Calculated properties

In4AlP2Sb3 in C2 | PET-OMAD-S (machine-learned potential) | formation energy per atom -0.1 eV atom⁻¹
InSb in Cmcm | DFT-PBEsol | formation energy per atom 0.0 eV atom⁻¹; vs experiment: InSb (zincblende, F-43m): formation enthalpy = -30.5 kJ/mol, or -0.158 eV/atom (300 K)
C3S8 in P-1 | r²SCAN+rVV10 | formation energy per atom 0.1 eV atom⁻¹
AgTlRuF6 in F-43m | DFT-PBEsol | formation energy per atom -1.5 eV atom⁻¹